Computed values

MoNb5CN5 [P3m1] (at 8 GPa) was studied in DFT-PBEsol, where its density of states within about 0.4 eV of the Fermi level equals 0.472 states/eV per atom.
N₂NbTa [P-6, hexagonal] was studied in DFT-PBE (remark: doubtful), where its density of states within about 0.4 eV of the Fermi level equals 0.134 states/eV per atom.
Within DFT-PBEsol, MoWZn₁₂ [R-3m, rhombohedral] (-1.5% biaxial strain in the (0001) plane) (remark: doubtful) is found to have a density of states within about 0.4 eV of the Fermi level of 0.371 states/eV per atom.
MoNbSe₈W₂ [Pmm2, orthorhombic] was studied in TPSS, where its density of states within about 0.4 eV of the Fermi level equals 0.263 states/eV per atom.
Within PBE+D3(BJ), Mo₂S₇SeSn₂ [P3m1, trigonal] is found to have a density of states within about 0.4 eV of the Fermi level of 0.188 states/eV per atom.
GaInSeTe [Cm, monoclinic] (-1.5% biaxial strain in the (100) plane) was studied in DFT-PBE, where its density of states within about 0.4 eV of the Fermi level equals 0.396 states/eV per atom.
Hf2WMo3N6 [P3m1] (+1.6% uniaxial strain along [0001]) was studied in r2SCAN+rVV10, where its density of states within about 0.4 eV of the Fermi level equals 0.386 states/eV per atom.
Within PBE+D3(BJ), BrCu₂Sb [P3m1, trigonal] is found to have a density of states within about 0.4 eV of the Fermi level of 0.420 states/eV per atom.
Within DFT (LDA), ReS₃SeW [P3m1, trigonal] is found to have a density of states within about 0.4 eV of the Fermi level of 0.406 states/eV per atom.
Within LAK, Fe₈Hf₃Nb [P3m1, trigonal] (-0.8% uniaxial strain along [0001]) is found to have a density of states within about 0.4 eV of the Fermi level of 0.522 states/eV per atom, a spin polarisation near the Fermi level of 17.48 % and a largest spin moment on one atom of 2.609 μB.
Al₄C₅HfZr [R3m, rhombohedral] (+0.75% biaxial strain in the (0001) plane) was studied in DFT-PBEsol, where its density of states within about 0.4 eV of the Fermi level equals 0.167 states/eV per atom, its energy relative to the unstrained cell equals 1.945 meV/atom and its mean in-plane stress, positive in tension equals 3.510 GPa.
Within DFT-PBEsol, Cu₂O₄Pt [I4₁/a, tetragonal] is found to have a density of states within about 0.4 eV of the Fermi level of 0.557 states/eV per atom.
Within vdW-DF-cx, VO2(B) [C2/m] is found to have a density of states within about 0.4 eV of the Fermi level of 0.420 states/eV per atom, a spin polarisation near the Fermi level of 88.29 % and a largest spin moment on one atom of 1.089 μB.
Within RPBE, C₆Hf₂MoTa₃ [Cm, monoclinic] is found to have a density of states within about 0.4 eV of the Fermi level of 0.319 states/eV per atom.
Within DFT (LDA), GaGeSb₃Te₇ [P3m1, trigonal] is found to have a density of states within about 0.4 eV of the Fermi level of 0.288 states/eV per atom.
Within DFT-PBE, HfSn3Se8 [Cmmm] is found to have a density of states within about 0.4 eV of the Fermi level of 0.355 states/eV per atom.
S₄Se₃Sn₄Te [P3m1, trigonal] (+2% uniaxial strain along [11-20], other dimensions held) was studied in PBE+D3(BJ), where its density of states within about 0.4 eV of the Fermi level equals 0.159 states/eV per atom, its energy relative to the unstrained cell equals 2.866 meV/atom and its uniaxial stress, positive in tension equals 1.896 GPa.
Within optB88-vdW, Mo₂SeTa₂Te₇ [Pm, monoclinic] (+1.5% biaxial strain in the (001) plane) is found to have a density of states within about 0.4 eV of the Fermi level of 0.472 states/eV per atom.
Co₂Mn [P-3m1, trigonal] was studied in DFT-r2SCAN, where its density of states within about 0.4 eV of the Fermi level equals 1.519 states/eV per atom.
VAsCl [Amm2] (-4.5% biaxial strain in the (100) plane, other dimensions held) was studied in PBE+D3(BJ) (remark: doubtful: the cell may not be fully relaxed), where its density of states within about 0.4 eV of the Fermi level equals 0.651 states/eV per atom, its largest spin moment on one atom equals 0.850 μB, its energy relative to the unstrained cell equals 44.56 meV/atom and its mean in-plane stress, positive in tension equals -9.487 GPa.
Ge2Bi4Se3Te5 [R3m] was studied in r2SCAN+rVV10, where its density of states within about 0.4 eV of the Fermi level equals 0.320 states/eV per atom.